Computed values

Crystal & Symmetry & Case & Method & Remark & Result \\
\hline
the reaction Co(CH2CHCH2)(CO)3* → Co(CH2CHCH2)(CO)2* + CO* on Co/Si-terminated CoSi(100) precovered with 15.4 H per nm² & - & 1.56 nm² cell & r²SCAN+rVV10//rev-vdW-DF2 & the same calculation in rev-vdW-DF2 missed its lab check on clean surfaces' barriers; an adsorbed state may be short-lived; the slab's lower magnetic state isn't used & reaction barrier measured from the adsorbed reactant 0.49 eV \\
AlSb & F-43m & recoiling Sb atom, bonded to 4 Al, 144-atom cell at 0 K, kicked about 3° off [-1-1-1], 3° from pointing at a bonded neighbour, on a line that passes 0.1 Å from the Al atom 2.7 Å ahead, one trajectory after a recoil of 10.9 eV & PBEsol on r²SCAN geometries & not checked against measurements & trajectory's peak potential energy above that of the defect-free crystal 7.43 eV \\
HfO2 & Pca21 & Zr on Hf's site next to a vacancy of O, charge -1, spin 1/2, on the O site with 4 Hf at a mean 2.18 Å, about C1 symmetry, nucleus: Hf with 6 O at 2.05 to 2.22 Å, 3.22 Å from the atom with the most spin & DD-PBE0 on HSE06 geometries & hardly checked against measurements for such a metal; the electron may be partly the host's own; the orbital term is left out, and may be large; the isotropic part lacks core polarization & isotropic component of the ¹⁷⁷Hf hyperfine tensor 3.03 MHz; ¹⁷⁷Hf anisotropic hyperfine parameter b (A∥ = a + 2b) 4.53 MHz \\
polar o-HfO$_{2}$ with 6.25% of the cations replaced by Er and 1.56% of the O sites left vacant as compensation & - & +2% biaxial strain relative to the polar phase's (111) plane, lowest-energy orientation for this phase, one Hf$_{30}$Er$_{2}$O$_{63}$ SQS cell & r²SCAN+rVV10 & - & mean q$_{B}$(Er) 2.21 e; mean q$_{B}$(Hf) 2.73 e; mean q$_{B}$(O) -1.37 e \\
uncovered (0001) face of cobalt & - & band of the Mo-F stretch of F bonded to Mo (one mode per cell) at the reacting site after the step MoF6 → MoF5* + F*, computational cell 0.8 nm² in area & r²SCAN+rVV10 & such values missed their lab check in r2SCAN+rVV10; the product may have lower forms & ω$_{harm}$ 669 cm^-1 \\
polar o-ZrO$_{2}$ with 6.25% of the cations replaced by Er and 1.56% of the O sites left vacant as compensation & - & (001) film, 0% biaxial strain, Zr$_{30}$Er$_{2}$O$_{63}$ SQS cell, homogeneous polarization switching with polar and spacer layers interchanged & DFT (LDA) & not checked against measurements & energy barrier for polarization reversal 31.5 meV per formula unit; total energy change on polarization reversal with the dopant configuration frozen 16.6 meV per formula unit; c-axis spontaneous polarization, half the polarization change on switching 50.3 μC/cm² \\
gaseous SbCl2(OSiMe3) & - & name: dichloro(trimethylsiloxo)antimony & binary-encounter-Bethe (BEB) theory on Hartree-Fock orbitals with an ωB97M-V threshold & not checked against measurements & total electron-impact ionization cross section at 100 eV 22.2 Å²; total electron-impact ionization cross section at 200 eV 17.3 Å²; total electron-impact ionization cross section at 500 eV 9.99 Å²; total electron-impact ionization cross section at 1000 eV 6.01 Å² \\
an O vacancy with added H and F near the interface of amorphous HfO2 on amorphous InGaZnO4 & - & 5.7 Å into the amorphous HfO2 from interface 1 & DFT (r2SCAN) & one site in one model; shallow levels aren't counted & stable defect charge from VBM to CBM of amorphous InGaZnO$_{4}$ 2 e \\
Ta(CH$_{3}$O)$_{2}$(NH$_{2}$)* dissociation to Ta(CH$_{3}$O)$_{2}$(NH)* + H* over ε-TaN(10$\bar{1}$1) with N termination & - & - & RPBE//rev-vdW-DF2 & this method puts whole depositions too far uphill & reaction energy for separately adsorbed reactants and products -1.42 eV \\
fluorite CaF$_{2}$ & - & defect pair of the Ca vacancy and Cd incorporated on the Ca sublattice, most stable configuration on the diffusion path & hybrid DFT (HSE06) & a rival form or path lies close; not checked against measurements & relaxation volume in charge state -2 with the Fermi level at the valence band maximum 17.7 Å^3; relaxation volume at charge -2, Fermi level at the bottom of the conduction band -6.7 Å^3 \\
pyridine adsorbed on bare monoclinic ZrO2(001) & - & coverage 0.93 per nm², intact & r²SCAN+rVV10 & the surface is metastable, as it has a lower form; a bond of the surface opens & binding energy to the surface (negative if bound) -2.00 eV \\
beta-Ga2O3 & C2/m & Na on Ga's site, on the Ga site with 6 O neighbours at a mean 2.00 Å, net spin 1 μB at charge +1 and 0 μB at charge 0 & HISS & such values missed their lab check & emission linewidth at 0 K for electron capture by the +1 charge state 0.59 eV \\
H$_{3}$PO$_{4}$/H$_{3}$O⁺ pathway for Si–O cleavage of the SiO_xN_y model cluster Si(NH$_{2}$)(OH)$_{2}$-OSiH$_{3}$ in water & - & 1 M pre-complexed etchant, +3 explicit H2O, associative route, alternative to the lowest route found & ωB97M-V/C-PCM//B3LYP-D4 & this method missed its lab check & Gibbs free energy barrier at 25 °C (largest rise from the reactants or any preceding minimum) 55.4 kJ mol⁻¹ \\
HCOOH* → CHOH* + O* on Ru(0001) already carrying 2.0 × 10¹⁴ CH$_{2}$CHCHCH$_{2}$/cm² & - & slab area 1.02 × 10⁻¹⁴ cm² per cell & optB88-vdW//rev-vdW-DF2 & not checked against measurements; an adsorbed state may be short-lived & reaction energy for separately adsorbed reactants and products -0.30 eV \\
low quartz (SiO$_{2}$) & - & defect pair of the Na interstitial and Ge incorporated on the Si sublattice, net magnetization 0 μB (q = +1), 1 μB (q = 0), metastable geometry for q = 0 & HISS & one charge is never the lowest (negative U); such values missed their lab check & Franck-Condon photoionization energy for electron release from charge 0 4.76 eV; E$_{em}$ for hole capture at q = 0 (vertical, if radiative) 4.21 eV \\
uncovered (110) face of tungsten & - & band of the C-H stretch of CH bonded to two C and two W (mixed with the C-H stretch of CH bonded to two C and W; one mode per cell) at the reacting site after the step aniline → NHPh* + H* (aniline dissociates at a bond to H), computational cell 1.1 nm² in area & r²SCAN+rVV10 & not checked against measurements; the product may have lower forms & surface-normal component of the infrared intensity per cell 0.0 km/mol \\